First-principles data

| formula | case | method | remark | result |
|---|---|---|---|---|
| otherwise hydrogen-covered silicon (111) surface | reaction Ga(CH3)3(g) → Ga(CH3)2* + CH3* (dissociative adsorption) at two neighbouring top atoms (bare Si and bare Si), periodic surface cell, 1.15 nm² | HSE06-D3(BJ)//r2SCAN+rVV10 | not checked against measurements | adsorption energy before reaction (negative if bound) -0.58 eV; E$_{rxn}$ (product vs. separated reactants) -3.20 eV |
| amorphous SiO2 with 4.1 OH per nm² | etch step (*O)3SiF + NH3(g) → (*O)2SiF(NH2) + *OH (NH3 breaking the Si-O back bond), at the Si that starts bonded to F at 1.58, O at 1.60, O at 1.61 and O at 1.63 Å, whose 1.61 Å bond breaks, 1.45 nm² cell | rev-vdW-DF2//r2SCAN+rVV10 | not checked against measurements; one patch of a glass that a learned potential made; one site of one small amorphous model; the reference surface relaxed to a lower form; the surface is metastable, as it has a lower form | reactant adsorption energy (negative if bound) -0.70 eV; energy of reaction (infinitely separated reactants to product) -0.70 eV; reaction energy at the most favourable site found (product relative to separated reactants) -0.76 eV |